When InGaAs2 covered by Mg0.6Hf0.4O1.4 is calculated with r2SCAN with hybrid band edges (remark: a learned potential made the glass; this method failed its lab check), the electron tunneling barrier is 2.849 eV and the hole tunneling barrier is 2.843 eV. We ran r2SCAN+rVV10 on the antimony(0001)–rock salt-type barium oxide (001) interface and found that its equilibrium interfacial distance d0 is 2.44 angstrom. When As in place of Si at the interface of TiN(111) on 4H-SiC(0001) (3.05×10¹⁴ per cm²) is calculated with r²SCAN (remark: the reference site may not be converged; a lone dopant may differ; an idealized interface; this method failed its lab check on Si and Ge), the difference in dopant formation energy, interface minus bulk 4H-SiC is -0.70 eV. We ran r²SCAN on the crystalline Mo3AlN4–zirconia interface, interfacial oxygen 4.5 nm⁻² (remark: a learned potential made the glass) and found that its work function of the separated electrode is 5.894 eV. When the magnesium fluoride (100)/tungsten mononitride (10-10) interface, which rearranged is calculated with r2SCAN+rVV10 (remark: this method missed its lab check), the film ε∞,zz (z along the surface normal) is 1.96. We ran r2SCAN with HSE06 band edges on Pt7Cu on c-BN(001) (remark: this method failed its lab check) and found that its n-type SBH is 3.10 eV and its p-type SBH is 2.68 eV. When MoNi4 on top of gallium arsenide (110) is calculated with r²SCAN, the interfacial energy γ is 0.92 J m⁻². We ran r2SCAN+rVV10 with HSE06 band edges on the lanthanum(001)–BaO-terminated cubic perovskite-type barium zirconate (001) interface and found that its n-type SBH is 0.33 eV. We ran dielectric-dependent PBE0 on 1L molybdenum diselenide covered by Nb0.9Si0.1O2.45 (remark: a learned potential made the glass; this method failed its lab check) and found that its computed Eg,ins is 5.219 eV. We ran r²SCAN on VZn3 on top of silicon(110) and found that its interfacial energy γ is 0.84 J m⁻². When I4/mcm KN3(100) on I41/a NbO2(100) is calculated with r2SCAN+rVV10, the W_sep is 0.72 J m⁻², the shortest interatomic distance across the interface is 2.17 angstrom and the interface dipole is -0.27 eV. When Sb in place of Ge or Si at the interface of NiSi0.5Ge0.5(10-1) on Si0.5Ge0.5(111) (0.94×10¹⁴ per cm²) is calculated with r²SCAN (remark: a nearly equal site gives another shift; an idealized interface; this method failed its lab check), the dopant energy at the interface relative to that in bulk Si0.5Ge0.5 is -0.83 eV, the dopant energy at the interface relative to that in bulk NiSi0.5Ge0.5 is -0.52 eV and the change in n-type Schottky barrier height (doped − undoped) is -0.02 eV. When the 2D heterostructure zirconium triselenide/WSi2N4 is calculated with r2SCAN+rVV10, the binding energy Eb is 18.35 meV/Å^2, the interlayer distance d is 3.41 angstrom and the interface dipole is 0.088 eV. We ran r2SCAN+rVV10 with HSE06 band edges on silicon(100) with a ZrIr3(100) overlayer (remark: this method failed a lab check: a barrier's change between two metals on one substrate) and found that its n-type SBH is 0.53 eV and its p-type SBH is 0.59 eV. When the largely disordered RuSr–alumina interface is calculated with r²SCAN (remark: a learned potential made the glass), the work function of the separated electrode is 2.563 eV and the unrelaxed work of separation is 3.252 J m⁻². When Ga2AsP covered by Mg0.6Zr0.4O1.4 is calculated with r2SCAN with hybrid band edges (remark: a learned potential made the glass; this method failed its lab check), the electron tunneling barrier is 1.433 eV and the hole tunneling barrier is 2.771 eV. We ran r2SCAN+rVV10 on monolayer SnS on Pt(111) (remark: the sheet didn't stay whole) and found that its unrelaxed work of separation W_sep is 1.933 J m⁻², its monolayer–substrate separation is 2.332 angstrom, its contact work function is 5.897 eV and its change in vacuum level upon adsorption of the 2D material is -1.734 eV. We ran r2SCAN+rVV10 on Ni(111) on PbO(001) (litharge structure) and found that its equilibrium interfacial distance d0 is 2.41 angstrom. We ran HSE06 + SOC on Si0.59375Ge0.40625/Si0.75Ge0.25 on Si(001) and found that its conduction band offset of Si0.75Ge0.25 with respect to Si0.59375Ge0.40625 is -0.060 eV, its valence band offset of Si0.59375Ge0.40625 with respect to Si0.75Ge0.25 is 0.164 eV, its computed band gap Eg of Si0.59375Ge0.40625 is 0.831 eV and its computed band gap Eg of Si0.75Ge0.25 is 0.935 eV. When a CdZnTe2(112) [zincblende (110)]/cadmium tin arsenide (110) stack, lattice match 2 is calculated with r2SCAN+rVV10 with HSE06 band edges (remark: not checked against measurements), the valence band offset of CdZnTe2 with respect to CdSnAs2 is -0.19 eV and the conduction band offset of CdZnTe2 with respect to CdSnAs2 is 1.14 eV. When largely disordered La on amorphous HfO2 with 7 O/nm² between them is calculated with r²SCAN (remark: a learned potential made the glass; this method failed its lab check), the metal gate effective work function is 3.243 eV. When palladium contact on GaAs, Pd(001)/GaAs(001), with tellurium on the arsenic site at the interface (1.56×10¹⁴ per cm²) is calculated with r²SCAN (remark: a lone dopant may differ; an idealized interface; this method failed its lab check on Si and Ge), the energy for As-site substitution in the GaAs interior with respect to the main interfacial site is 1.14 eV, the E(As site, 8th atomic layer of GaAs) − E(main interface site) is 0.87 eV, the energy with respect to the main interfacial site when substituting for arsenic in the fourth atomic layer of GaAs is 0.36 eV and the dopant energy on the As lattice site in the second GaAs atomic layer from the interface, relative to the primary interface site is 0.00 eV. When the platinum silicide (011)/lanthanum hexaboride (111) interface is calculated with r2SCAN+rVV10, the W_sep is 1.82 J m⁻², the shortest interatomic distance across the interface is 1.99 angstrom and the ΔΦ (PtSi relative to LaB6) is 1.12 eV. We ran r2SCAN+rVV10 on the tungsten mononitride (10-10)/KGa3(112) interface and found that its shortest interatomic distance across the interface is 2.03 angstrom and its interface dipole is 1.59 eV. We ran r2SCAN with HSE06 band edges on strontium monosilicide on top of c-BN(110) (remark: this method failed its lab check) and found that its n-type SBH is 1.53 eV and its p-type SBH is 4.26 eV. When the platinum manganese (110)/Bi2In4S9(001) interface is calculated with r2SCAN+rVV10 (remark: this method failed a lab check: work of separation), the W_sep is 1.61 J m⁻². We ran r2SCAN+rVV10 with HSE06 band edges on Fm-3m RbH(100) on Pna21 CdP2(100) and found that its valence band offset of RbH with respect to CdP2 is -1.16 eV and its conduction band offset of RbH with respect to CdP2 is 0.62 eV. When C2/m NbAs2(10-1) on F-43m CdSe(100) is calculated with r2SCAN+rVV10, the shortest interatomic distance across the interface is 2.45 angstrom and the interface dipole is -0.66 eV. When the hafnium(0001)/SrGa4O7(100) interface is calculated with r2SCAN+rVV10 (remark: this method failed a lab check: work of separation), the W_sep is 3.58 J m⁻². We ran r2SCAN+rVV10 with dielectric-dependent hybrid r2SCAN band edges on a zinc selenide (110)/aluminum phosphide (110) stack (remark: this method missed its lab check) and found that its conduction band offset of ZnSe with respect to AlP is 0.10 eV. When the palladium(111)–scheelite-type calcium molybdate (001) interface is calculated with r2SCAN+rVV10 (remark: this method failed a lab check: a work of adhesion's change between two substrates), the W_sep is 0.83 J m⁻², the W_adh (upper limit 2 × metal surface energy) is 0.83 J m⁻² and the wetting angle is 124 degrees. We ran r²SCAN on ruthenium on top of aluminum antimonide (110) and found that its interfacial energy γ is 0.89 J m⁻².